Relaxed structures from a DFT study of a free-standing (111) film of 6 cation layers cut from cubic (fluorite, Fm-3m) CeO2; 1×2 cell, bare, doped with 2 Gd for Ce and 1 O vacancy per 102 Å² cell

They can include metastable forms, forms that only their symmetry keeps from distorting, and reference structures, such as a clean host or a free molecule. Many lattices were held, and may come from another functional. Learned potentials proposed many of the starting structures, and made any amorphous part.

A film (46 Ce, 2 Gd and 95 O atoms), relaxed in r2SCAN+rVV10:
143
Lattice="7.6747 0 0 7.6747 13.293 0 0 0 31.2" pbc="T T F"
O 1.917 3.319 7.011
O 5.754 3.319 7.011
O 3.836 6.642 7.01
O 7.673 6.642 7.01
O 5.754 9.966 7.009
O 9.592 9.966 7.009
O 7.673 13.289 7.01
O 11.51 13.289 7.01
Ce 1.917 1.103 7.771
Ce 5.754 1.103 7.771
Ce 3.835 4.427 7.771
Ce 7.673 4.427 7.771
Ce 5.754 7.751 7.769
Ce 9.592 7.751 7.77
Ce 7.673 11.073 7.77
Ce 11.51 11.073 7.77
O 3.835 2.21 8.562
O 7.673 2.211 8.562
O 5.754 5.535 8.56
O 9.592 5.535 8.561
O 7.673 8.858 8.56
O 11.511 8.858 8.56
O 9.592 12.181 8.561
O 13.429 12.181 8.562
O 1.917 1.103 10.086
O 5.754 1.103 10.085
O 3.836 4.427 10.084
O 7.673 4.427 10.084
O 5.754 7.752 10.083
O 9.592 7.751 10.083
O 7.673 11.073 10.084
O 11.51 11.073 10.084
Ce 3.835 2.211 10.881
Ce 7.674 2.211 10.881
Ce 5.755 5.538 10.881
Ce 9.592 5.537 10.882
Ce 7.673 8.859 10.882
Ce 11.511 8.859 10.881
Ce 9.592 12.18 10.883
Ce 13.429 12.18 10.883
O 1.917 3.321 11.663
O 5.755 3.321 11.663
O 3.836 6.645 11.663
O 7.674 6.645 11.663
O 5.755 9.967 11.666
O 9.592 9.965 11.665
O 7.672 13.287 11.666
O 11.512 13.286 11.666
O 3.835 2.211 13.232
O 7.675 2.212 13.232
O 5.755 5.541 13.232
O 9.593 5.539 13.234
O 7.674 8.859 13.235
O 11.512 8.859 13.234
O 9.592 12.179 13.236
O 13.43 12.179 13.241
Ce 1.918 3.322 14.013
Ce 5.755 3.323 14.007
Ce 7.674 6.649 14.019
Ce 11.511 6.648 14.018
Ce 5.755 9.965 14.022
Ce 9.593 9.964 14.019
Ce 7.674 13.286 14.018
Ce 11.511 13.285 14.019
O 1.917 1.101 14.798
O 5.756 1.111 14.797
O 3.84 4.431 14.792
O 7.672 4.431 14.793
O 5.755 7.757 14.805
O 9.594 7.756 14.804
O 7.679 11.068 14.807
O 11.506 11.066 14.807
O 5.756 3.332 16.36
O 9.594 3.327 16.356
O 3.84 6.647 16.367
O 7.673 6.648 16.367
O 9.593 9.957 16.385
O 13.43 9.971 16.375
O 11.521 13.282 16.361
O 15.339 13.283 16.364
Ce 1.918 1.104 17.142
Ce 5.756 1.111 17.138
Ce 3.846 4.43 17.136
Ce 7.668 4.43 17.136
Ce 5.755 7.756 17.163
Ce 9.595 7.763 17.165
Ce 7.678 11.067 17.161
Ce 11.507 11.064 17.164
O 3.838 2.208 17.909
O 7.675 2.214 17.913
O 9.595 5.538 17.917
O 5.758 5.556 17.948
O 9.594 12.185 17.918
O 11.529 8.85 17.957
O 7.658 8.852 17.957
O 13.427 12.185 17.951
O 1.916 1.107 19.478
O 5.76 1.151 19.5
O 3.851 4.411 19.471
O 7.666 4.418 19.48
O 9.593 7.773 19.503
O 7.714 11.06 19.508
O 11.467 11.052 19.518
O 5.759 7.756 19.561
Ce 9.599 5.512 20.216
Ce 3.834 2.215 20.269
Ce 7.682 2.22 20.277
Ce 5.759 5.551 20.305
Ce 7.659 8.851 20.331
Ce 9.593 12.188 20.282
Ce 13.429 12.212 20.26
Ce 11.52 8.848 20.352
O 0.004 0.007 21.047
O 3.834 0.003 21.034
O 1.926 3.297 21.043
O 7.717 6.616 21.043
O 11.484 6.6 21.028
O 13.436 10.044 21.035
O 5.755 3.409 21.142
O 9.573 9.891 21.208
O 9.575 5.464 22.545
O 3.837 2.177 22.576
O 7.684 2.198 22.591
O 9.6 12.22 22.565
O 13.426 12.29 22.582
O 7.464 8.72 22.744
O 11.662 8.78 22.723
O 5.799 5.75 22.769
Gd 11.359 6.54 23.267
Ce 7.818 6.556 23.334
Gd 13.413 10.198 23.271
Ce 0.02 0.016 23.389
Ce 3.821 0.017 23.391
Ce 1.935 3.267 23.399
Ce 5.748 3.317 23.44
Ce 9.604 9.978 23.458
O 3.828 4.324 24.148
O 7.753 11.141 24.136
O 1.923 1.107 24.184
O 5.758 1.172 24.191
O 7.722 4.385 24.178
O 9.539 7.718 24.157
O 11.434 11.152 24.163

A film (46 Ce, 2 Gd and 95 O atoms), relaxed in r2SCAN+rVV10:
143
Lattice="7.6747 0 0 7.6747 13.293 0 0 0 31.2" pbc="T T F"
O 1.918 3.32 7.008
O 5.756 3.321 7.008
O 3.837 6.644 7.007
O 7.674 6.644 7.007
O 5.756 9.968 7.007
O 9.593 9.968 7.007
O 7.674 13.291 7.007
O 11.512 13.291 7.007
Ce 1.918 1.105 7.767
Ce 5.756 1.105 7.768
Ce 3.837 4.429 7.768
Ce 7.674 4.429 7.768
Ce 5.756 7.752 7.766
Ce 9.593 7.752 7.767
Ce 7.674 11.075 7.767
Ce 11.512 11.075 7.767
O 3.837 2.213 8.559
O 7.674 2.213 8.559
O 5.756 5.537 8.558
O 9.593 5.536 8.558
O 7.674 8.86 8.558
O 11.512 8.86 8.558
O 9.593 12.183 8.558
O 13.43 12.183 8.558
O 1.918 1.105 10.083
O 5.756 1.105 10.083
O 3.837 4.429 10.082
O 7.674 4.429 10.082
O 5.756 7.753 10.081
O 9.593 7.753 10.081
O 7.674 11.076 10.082
O 11.512 11.076 10.082
Ce 3.836 2.213 10.88
Ce 7.675 2.213 10.88
Ce 5.756 5.538 10.879
Ce 9.593 5.538 10.88
Ce 7.674 8.86 10.879
Ce 11.512 8.86 10.879
Ce 9.593 12.183 10.88
Ce 13.43 12.183 10.88
O 1.918 3.322 11.662
O 5.756 3.322 11.662
O 3.837 6.646 11.661
O 7.675 6.646 11.661
O 5.756 9.969 11.663
O 9.593 9.967 11.662
O 7.674 13.289 11.665
O 11.512 13.289 11.665
O 3.836 2.213 13.233
O 7.676 2.213 13.233
O 5.756 5.54 13.231
O 9.593 5.539 13.234
O 7.674 8.861 13.233
O 11.512 8.861 13.233
O 9.593 12.181 13.234
O 13.431 12.181 13.239
Ce 1.919 3.322 14.017
Ce 5.756 3.324 14.009
Ce 7.675 6.648 14.017
Ce 11.512 6.648 14.017
Ce 5.756 9.967 14.02
Ce 9.593 9.966 14.015
Ce 7.675 13.288 14.018
Ce 11.512 13.288 14.018
O 1.919 1.101 14.801
O 5.756 1.111 14.799
O 3.84 4.432 14.796
O 7.672 4.432 14.796
O 5.756 7.756 14.802
O 9.593 7.756 14.799
O 7.68 11.07 14.806
O 11.506 11.07 14.805
O 5.756 3.33 16.365
O 9.594 3.325 16.36
O 3.839 6.65 16.367
O 7.674 6.65 16.366
O 9.594 9.959 16.38
O 13.431 9.973 16.371
O 11.521 13.283 16.367
O 15.341 13.284 16.367
Ce 5.756 1.113 17.141
Ce 3.845 4.432 17.145
Ce 7.667 4.432 17.145
Ce 1.919 1.103 17.15
Ce 5.756 7.754 17.16
Ce 9.594 7.76 17.159
Ce 7.681 11.067 17.16
Ce 11.506 11.067 17.16
O 3.837 2.212 17.919
O 7.676 2.212 17.919
O 9.594 5.538 17.919
O 5.757 5.558 17.948
O 9.594 12.181 17.924
O 7.657 8.856 17.953
O 11.53 8.856 17.953
O 13.431 12.18 17.953
O 1.919 1.091 19.49
O 5.756 1.136 19.501
O 3.85 4.418 19.486
O 7.664 4.418 19.486
O 9.594 7.784 19.485
O 7.718 11.055 19.521
O 11.469 11.055 19.521
O 5.756 7.768 19.556
Ce 9.594 5.515 20.229
Ce 3.831 2.221 20.282
Ce 7.682 2.221 20.282
Ce 5.756 5.552 20.328
Ce 7.665 8.844 20.323
Ce 11.522 8.844 20.323
Ce 9.594 12.183 20.302
Ce 13.431 12.215 20.252
O 1.92 3.292 21.039
O 7.718 6.635 21.025
O 11.47 6.635 21.026
O 13.431 10.049 21.047
O 5.757 3.387 21.132
O 7.677 13.29 21.06
O 11.512 13.29 21.06
O 9.594 9.864 21.223
O 9.594 5.452 22.544
O 3.827 2.187 22.587
O 7.687 2.187 22.587
O 9.594 12.195 22.601
O 13.432 12.25 22.587
O 5.756 5.694 22.72
O 7.432 8.785 22.748
O 11.756 8.785 22.749
Gd 7.823 6.517 23.273
Gd 11.365 6.517 23.273
Ce 13.431 10.167 23.324
Ce 3.823 0.039 23.397
Ce 7.692 0.038 23.397
Ce 1.919 3.286 23.414
Ce 5.756 3.359 23.441
Ce 9.593 9.913 23.472
O 9.593 7.842 24.132
O 1.92 1.094 24.193
O 5.757 1.134 24.174
O 3.817 4.332 24.182
O 7.696 4.332 24.182
O 7.672 11.125 24.167
O 11.517 11.127 24.166

A film (46 Ce, 2 Gd and 95 O atoms), relaxed in r2SCAN+rVV10:
143
Lattice="7.6747 0 0 7.6747 13.293 0 0 0 31.3" pbc="T T F"
O 1.934 3.303 7.024
O 5.772 3.303 7.024
O 3.853 6.626 7.024
O 7.691 6.626 7.024
O 5.772 9.949 7.024
O 9.609 9.949 7.024
O 7.691 13.273 7.024
O 11.528 13.273 7.024
Ce 1.934 1.088 7.784
Ce 5.772 1.088 7.784
Ce 3.853 4.412 7.784
Ce 7.69 4.412 7.784
Ce 5.772 7.734 7.784
Ce 9.609 7.734 7.784
Ce 7.69 11.057 7.783
Ce 11.528 11.057 7.784
O 3.853 2.196 8.574
O 7.69 2.196 8.575
O 5.771 5.519 8.575
O 9.609 5.519 8.575
O 7.69 8.842 8.575
O 11.528 8.842 8.575
O 9.609 12.165 8.575
O 13.447 12.165 8.575
O 1.934 1.088 10.098
O 5.771 1.088 10.098
O 3.853 4.412 10.098
O 7.69 4.412 10.099
O 5.772 7.735 10.099
O 9.608 7.735 10.099
O 7.69 11.057 10.099
O 11.527 11.057 10.098
Ce 3.852 2.197 10.894
Ce 7.69 2.196 10.895
Ce 5.771 5.521 10.896
Ce 9.609 5.521 10.896
Ce 7.69 8.843 10.897
Ce 11.527 8.842 10.898
Ce 9.608 12.164 10.895
Ce 13.446 12.164 10.895
O 1.933 3.305 11.677
O 5.771 3.304 11.677
O 3.852 6.628 11.679
O 7.689 6.629 11.68
O 5.77 9.949 11.68
O 9.609 9.949 11.68
O 7.69 13.274 11.678
O 11.527 13.272 11.677
O 3.851 2.198 13.244
O 7.689 2.199 13.25
O 5.769 5.521 13.247
O 9.608 5.522 13.248
O 7.689 8.844 13.249
O 9.607 12.165 13.247
O 13.446 12.164 13.247
O 11.526 8.841 13.254
Ce 1.935 3.306 14.028
Ce 5.768 3.306 14.027
Ce 3.852 6.628 14.036
Ce 7.689 6.633 14.029
Ce 5.77 9.951 14.037
Ce 9.608 9.951 14.036
Ce 7.689 13.273 14.03
Ce 11.526 13.27 14.023
O 1.936 1.087 14.809
O 5.766 1.087 14.808
O 3.851 4.412 14.817
O 7.688 4.422 14.811
O 5.776 7.733 14.819
O 9.602 7.734 14.819
O 7.69 11.059 14.818
O 11.526 11.06 14.814
O 1.93 3.307 16.374
O 5.769 3.306 16.372
O 3.851 6.634 16.379
O 7.688 6.631 16.402
O 5.767 9.951 16.383
O 9.611 9.952 16.384
O 7.688 13.274 16.377
O 11.525 13.272 16.378
Ce 7.686 4.427 17.148
Ce 1.946 1.085 17.154
Ce 5.752 1.084 17.151
Ce 3.851 4.403 17.17
Ce 5.768 7.736 17.175
Ce 9.61 7.739 17.172
Ce 7.689 11.07 17.17
Ce 11.525 11.061 17.175
O 3.848 2.204 17.941
O 7.685 2.196 17.919
O 13.445 12.163 17.947
O 5.737 5.507 17.956
O 9.638 5.511 17.954
O 11.528 8.845 17.953
O 7.689 8.876 17.957
O 9.606 12.167 17.951
O 1.938 1.099 19.497
O 5.753 1.095 19.488
O 7.688 4.426 19.462
O 5.79 7.72 19.509
O 9.593 7.726 19.507
O 11.523 11.08 19.526
O 3.846 4.349 19.61
O 7.689 11.124 19.563
Ce 7.675 2.204 20.177
Ce 5.776 5.516 20.325
Ce 9.604 5.519 20.311
Ce 11.528 8.841 20.293
Ce 7.689 8.854 20.307
Ce 9.602 12.179 20.332
Ce 13.442 12.172 20.319
Ce 3.848 2.188 20.359
O 3.853 6.636 21.049
O 3.852 0 21.086
O 7.7 6.607 21.095
O 5.766 9.934 21.068
O 9.611 9.946 21.081
O 7.676 0.148 21.195
O 5.926 3.243 21.19
O 9.431 3.249 21.199
O 3.819 2.255 22.625
O 5.745 5.597 22.607
O 9.661 5.574 22.603
O 7.686 8.823 22.604
O 11.528 8.821 22.606
O 9.599 12.127 22.625
O 13.431 12.096 22.608
Gd 11.542 13.271 23.312
Ce 7.693 6.642 23.388
Ce 3.863 6.664 23.422
Ce 5.741 9.933 23.432
Ce 9.633 9.947 23.432
Ce 2.029 3.401 23.494
Gd 5.658 3.404 23.451
Ce 7.655 13.146 23.497
O 6.015 1.167 23.965
O 1.653 1.257 23.985
O 7.745 4.294 24
O 5.786 7.746 24.207
O 9.592 7.738 24.192
O 7.676 11.001 24.238
O 11.516 10.974 24.193
O 3.831 4.503 24.276

A film (46 Ce, 2 Gd and 95 O atoms), relaxed in r2SCAN+rVV10:
143
Lattice="7.6747 0 0 7.6747 13.293 0 0 0 31.2" pbc="T T F"
O 1.916 3.318 6.982
O 5.755 3.318 6.982
O 3.836 6.64 6.983
O 7.673 6.64 6.984
O 5.754 9.964 6.982
O 9.592 9.964 6.982
O 7.673 13.288 6.981
O 11.51 13.288 6.981
Ce 1.917 1.103 7.741
Ce 5.754 1.103 7.741
Ce 3.836 4.425 7.743
Ce 7.673 4.425 7.743
Ce 5.754 7.748 7.743
Ce 9.592 7.748 7.742
Ce 7.673 11.073 7.74
Ce 11.51 11.072 7.741
O 3.836 2.211 8.532
O 7.673 2.21 8.533
O 5.754 5.532 8.534
O 9.593 5.532 8.534
O 7.673 8.857 8.532
O 11.51 8.856 8.533
O 9.591 12.18 8.53
O 13.429 12.181 8.53
O 1.918 1.103 10.056
O 5.754 1.103 10.056
O 3.836 4.424 10.059
O 7.673 4.425 10.058
O 5.755 7.748 10.057
O 9.591 7.747 10.056
O 7.673 11.073 10.055
O 11.51 11.074 10.054
Ce 3.836 2.211 10.855
Ce 7.673 2.211 10.856
Ce 5.754 5.532 10.856
Ce 9.592 5.532 10.855
Ce 7.673 8.857 10.852
Ce 11.51 8.857 10.853
Ce 9.592 12.181 10.852
Ce 13.429 12.182 10.851
O 1.916 3.315 11.639
O 5.757 3.316 11.641
O 3.836 6.641 11.637
O 7.673 6.64 11.638
O 5.754 9.966 11.633
O 9.592 9.965 11.632
O 7.673 13.29 11.635
O 11.511 13.289 11.637
O 3.837 2.209 13.209
O 7.674 2.208 13.215
O 5.754 5.531 13.209
O 9.593 5.53 13.206
O 7.674 8.861 13.201
O 11.51 8.861 13.205
O 9.591 12.182 13.201
O 13.43 12.184 13.203
Ce 1.917 3.317 13.995
Ce 5.755 3.318 13.999
Ce 3.835 6.641 13.989
Ce 7.674 6.64 13.986
Ce 5.756 9.969 13.982
Ce 9.591 9.966 13.986
Ce 7.674 13.289 13.989
Ce 11.511 13.29 13.986
O 1.926 1.093 14.778
O 5.748 1.099 14.781
O 3.835 4.421 14.777
O 7.675 4.429 14.777
O 9.588 7.749 14.767
O 5.758 7.755 14.762
O 7.676 11.079 14.77
O 11.509 11.083 14.768
O 7.673 0.004 16.339
O 1.912 3.299 16.341
O 5.761 3.309 16.349
O 3.841 6.638 16.326
O 7.668 6.647 16.34
O 9.59 9.977 16.33
O 13.433 9.984 16.322
O 11.514 13.285 16.367
Ce 1.916 1.1 17.127
Ce 5.758 1.105 17.13
Ce 3.828 4.439 17.129
Ce 7.681 4.435 17.138
Ce 9.584 7.741 17.123
Ce 5.762 7.752 17.106
Ce 7.675 11.067 17.115
Ce 11.511 11.075 17.113
O 11.52 8.859 17.849
O 3.833 2.229 17.923
O 7.679 2.204 17.929
O 5.747 5.536 17.899
O 9.599 5.52 17.875
O 7.664 8.889 17.892
O 9.557 12.169 17.927
O 13.47 12.171 17.932
O 5.812 7.734 19.445
O 9.533 7.77 19.436
O 11.512 11.122 19.439
O 1.937 1.082 19.482
O 5.739 1.091 19.487
O 7.643 4.438 19.486
O 3.866 4.465 19.514
O 7.681 11.015 19.581
Gd 11.509 8.847 20.091
Ce 3.831 2.237 20.245
Ce 7.679 2.229 20.245
Ce 5.745 5.549 20.24
Gd 9.599 5.556 20.245
Ce 7.69 8.821 20.254
Ce 9.609 12.165 20.263
Ce 13.419 12.165 20.262
O 7.677 0.009 21.057
O 1.916 3.281 21.071
O 5.755 3.304 21.075
O 7.659 6.66 21.119
O 11.512 13.27 21.093
O 11.53 6.793 21.201
O 9.739 9.913 21.206
O 13.294 9.911 21.197
O 3.842 2.189 22.588
O 7.668 2.216 22.614
O 5.782 5.483 22.607
O 9.567 5.488 22.632
O 7.681 8.886 22.633
O 9.561 12.224 22.613
O 13.466 12.225 22.61
Ce 3.838 0.033 23.339
Ce 7.686 6.589 23.298
Ce 7.676 0.047 23.364
Ce 1.911 3.303 23.355
Ce 5.762 3.296 23.375
Ce 3.834 6.49 23.378
Ce 5.854 10.036 23.393
Ce 9.5 10.04 23.402
O 5.542 7.864 23.936
O 9.807 7.865 23.946
O 11.515 10.868 23.96
O 1.937 1.113 24.15
O 5.736 1.111 24.16
O 3.843 4.373 24.166
O 7.667 4.461 24.162
O 7.675 11.111 24.219

A film (46 Ce, 2 Gd and 95 O atoms), relaxed in r2SCAN+rVV10:
143
Lattice="7.6747 0 0 7.6747 13.293 0 0 0 31.3" pbc="T T F"
O 3.832 0.008 7.016
O 7.67 0.008 7.017
O 5.751 3.331 7.016
O 9.588 3.331 7.016
O 7.67 6.654 7.016
O 11.507 6.654 7.017
O 9.588 9.978 7.017
O 13.426 9.978 7.017
Ce 1.914 1.116 7.777
Ce 5.751 1.116 7.776
Ce 3.832 4.438 7.776
Ce 7.669 4.438 7.776
Ce 5.751 7.762 7.776
Ce 9.588 7.762 7.776
Ce 7.67 11.087 7.776
Ce 11.507 11.087 7.777
O 3.833 2.224 8.566
O 7.67 2.225 8.567
O 5.752 5.545 8.567
O 9.588 5.546 8.567
O 7.67 8.87 8.566
O 11.507 8.871 8.566
O 9.589 12.194 8.567
O 13.426 12.194 8.566
O 1.914 1.117 10.09
O 5.751 1.116 10.089
O 3.832 4.438 10.089
O 7.67 4.438 10.093
O 5.75 7.761 10.089
O 9.589 7.762 10.089
O 7.67 11.087 10.089
O 11.507 11.087 10.091
Ce 3.833 2.223 10.888
Ce 7.67 2.224 10.89
Ce 5.751 5.544 10.888
Ce 9.588 5.545 10.887
Ce 7.67 8.87 10.883
Ce 11.507 8.87 10.885
Ce 9.589 12.196 10.889
Ce 13.426 12.196 10.888
O 3.832 0.011 11.671
O 7.67 0.012 11.671
O 5.747 3.327 11.672
O 9.592 3.329 11.673
O 7.67 6.657 11.669
O 11.507 6.651 11.669
O 9.588 9.979 11.667
O 13.427 9.978 11.666
O 3.833 2.219 13.25
O 7.669 2.229 13.241
O 5.758 5.54 13.237
O 9.582 5.542 13.239
O 7.671 8.873 13.238
O 11.507 8.871 13.235
O 9.588 12.196 13.241
O 13.428 12.195 13.237
Ce 3.834 0.015 14.031
Ce 7.669 0.011 14.024
Ce 5.749 3.325 14.032
Ce 9.591 3.328 14.028
Ce 7.67 6.655 14.018
Ce 11.508 6.651 14.018
Ce 9.586 9.978 14.016
Ce 13.43 9.976 14.013
O 1.902 1.118 14.815
O 5.764 1.112 14.818
O 3.835 4.443 14.797
O 7.668 4.437 14.823
O 5.752 7.752 14.794
O 9.588 7.758 14.798
O 7.669 11.094 14.811
O 11.51 11.086 14.796
O 3.828 0.023 16.365
O 7.676 0.006 16.392
O 1.946 3.331 16.376
O 5.718 3.324 16.387
O 7.672 6.679 16.381
O 11.506 6.654 16.362
O 5.758 9.954 16.351
O 9.585 9.964 16.358
Ce 7.67 4.443 17.148
Ce 5.747 7.761 17.146
Ce 9.595 7.765 17.15
Ce 11.516 11.076 17.117
Ce 1.897 1.111 17.172
Ce 5.765 1.099 17.195
Ce 3.833 4.44 17.159
Ce 7.664 11.103 17.157
O 7.679 2.26 17.881
O 5.745 5.553 17.928
O 9.596 5.553 17.933
O 11.512 8.85 17.925
O 9.611 12.176 17.901
O 13.413 12.164 17.876
O 3.817 2.172 18.013
O 7.668 8.926 17.977
O 3.837 4.438 19.496
O 7.668 4.499 19.498
O 5.757 7.759 19.501
O 9.587 7.765 19.506
O 11.489 11.044 19.47
O 1.791 1.014 19.597
O 5.839 1.061 19.575
O 7.698 11.224 19.604
Gd 7.654 2.361 20.224
Ce 9.668 12.144 20.235
Gd 13.318 12.135 20.224
Ce 3.847 2.192 20.29
Ce 9.593 5.547 20.288
Ce 5.749 5.551 20.288
Ce 11.515 8.846 20.288
Ce 7.666 8.898 20.278
O 1.944 3.36 21.099
O 5.722 3.373 21.107
O 11.51 6.648 21.1
O 7.669 6.689 21.102
O 13.403 9.939 21.098
O 9.622 9.961 21.097
O 11.481 13.257 21.111
O 7.661 1.934 22.52
O 9.327 12.293 22.505
O 13.672 12.307 22.538
O 3.841 2.179 22.591
O 5.767 5.57 22.633
O 9.574 5.57 22.628
O 7.679 8.915 22.591
O 11.503 8.86 22.64
Ce 3.839 0.043 23.375
Ce 1.911 3.289 23.357
Ce 5.754 3.297 23.368
Ce 7.668 6.67 23.377
Ce 11.51 6.652 23.394
Ce 5.786 9.998 23.352
Ce 9.559 9.98 23.376
Ce 7.651 0.009 23.669
O 11.5 11.19 24.009
O 7.672 4.294 24.076
O 3.833 4.411 24.106
O 5.787 7.792 24.139
O 1.963 1.123 24.249
O 9.558 7.793 24.152
O 5.697 1.128 24.272
O 7.672 11.025 24.284

A film (46 Ce, 2 Gd and 95 O atoms), relaxed in r2SCAN+rVV10:
143
Lattice="7.6747 0 0 7.6747 13.293 0 0 0 31.3" pbc="T T F"
O 1.93 3.306 7.019
O 5.767 3.306 7.019
O 3.848 6.628 7.021
O 7.686 6.629 7.02
O 5.768 9.952 7.019
O 9.604 9.952 7.019
O 7.686 13.277 7.019
O 11.523 13.277 7.018
Ce 1.93 1.092 7.778
Ce 5.767 1.092 7.779
Ce 3.848 4.414 7.78
Ce 7.685 4.414 7.779
Ce 5.767 7.737 7.779
Ce 9.604 7.737 7.78
Ce 7.685 11.061 7.778
Ce 11.523 11.061 7.777
O 3.848 2.199 8.57
O 7.686 2.2 8.57
O 5.768 5.521 8.571
O 9.604 5.521 8.571
O 7.685 8.845 8.57
O 11.523 8.845 8.569
O 9.605 12.169 8.568
O 13.441 12.169 8.567
O 1.929 1.092 10.093
O 5.767 1.092 10.093
O 3.848 4.413 10.095
O 7.685 4.414 10.096
O 5.767 7.736 10.093
O 9.604 7.737 10.093
O 7.686 11.063 10.091
O 11.523 11.062 10.091
Ce 3.848 2.199 10.893
Ce 7.686 2.2 10.892
Ce 5.767 5.521 10.892
Ce 9.603 5.521 10.893
Ce 7.685 8.846 10.89
Ce 11.523 8.846 10.888
Ce 9.605 12.171 10.888
Ce 13.441 12.17 10.889
O 1.93 3.305 11.677
O 5.766 3.305 11.676
O 3.848 6.629 11.673
O 7.686 6.631 11.675
O 5.768 9.955 11.669
O 9.603 9.956 11.669
O 7.686 13.279 11.674
O 11.522 13.278 11.672
O 7.685 2.2 13.247
O 5.768 5.52 13.243
O 9.602 5.52 13.246
O 7.685 8.851 13.244
O 11.523 8.851 13.236
O 9.606 12.174 13.24
O 13.439 12.172 13.238
O 3.847 2.196 13.251
Ce 1.929 3.308 14.036
Ce 5.765 3.306 14.032
Ce 3.849 6.629 14.019
Ce 7.684 6.632 14.029
Ce 5.763 9.956 14.023
Ce 9.606 9.959 14.019
Ce 7.684 13.282 14.021
Ce 11.522 13.276 14.029
O 1.924 1.089 14.819
O 5.77 1.083 14.815
O 3.849 4.415 14.811
O 7.683 4.416 14.817
O 5.76 7.739 14.802
O 9.609 7.745 14.799
O 7.683 11.078 14.802
O 11.524 11.064 14.812
O 1.931 3.298 16.386
O 5.763 3.288 16.377
O 3.843 6.63 16.369
O 7.69 6.636 16.371
O 5.771 9.968 16.369
O 9.597 9.975 16.36
O 7.686 13.282 16.399
O 11.519 13.282 16.383
Ce 9.623 7.743 17.143
Ce 7.683 11.077 17.137
Ce 1.931 1.096 17.167
Ce 5.761 1.091 17.164
Ce 3.855 4.421 17.171
Ce 7.676 4.435 17.169
Ce 5.746 7.731 17.159
Ce 11.521 11.045 17.169
O 5.765 5.508 17.911
O 9.606 5.525 17.935
O 7.694 8.861 17.905
O 11.51 8.87 17.911
O 3.85 2.195 17.964
O 7.679 2.222 17.966
O 9.626 12.161 17.97
O 13.413 12.16 17.965
O 1.913 1.082 19.525
O 5.777 1.074 19.52
O 3.818 4.426 19.522
O 9.597 7.724 19.48
O 5.774 7.761 19.467
O 7.678 11.078 19.477
O 7.716 4.467 19.556
O 11.522 11.045 19.623
Ce 7.672 8.829 20.15
Ce 3.851 2.222 20.283
Ce 7.678 2.229 20.283
Gd 5.764 5.547 20.282
Ce 9.604 5.539 20.277
Gd 11.528 8.82 20.299
Ce 9.605 12.158 20.299
Ce 13.433 12.158 20.299
O 3.845 0.014 21.103
O 1.931 3.298 21.112
O 5.763 3.274 21.108
O 7.681 13.255 21.124
O 3.831 6.635 21.161
O 7.696 6.813 21.244
O 9.413 9.892 21.241
O 5.947 9.892 21.251
O 7.689 2.183 22.622
O 9.608 5.48 22.647
O 9.642 12.21 22.645
O 13.395 12.209 22.648
O 3.84 2.21 22.656
O 5.757 5.481 22.672
O 11.519 8.902 22.702
Ce 3.856 6.596 23.309
Ce 3.845 0.042 23.41
Ce 7.681 0.023 23.369
Ce 1.936 3.291 23.413
Ce 5.755 3.297 23.392
Ce 7.677 6.475 23.454
Ce 9.7 10.032 23.452
Ce 13.333 10.036 23.46
O 5.984 7.86 23.986
O 9.364 7.864 23.98
O 7.68 10.869 24.01
O 1.905 1.101 24.195
O 5.786 1.102 24.185
O 7.69 4.361 24.225
O 3.837 4.454 24.184
O 11.517 11.117 24.282
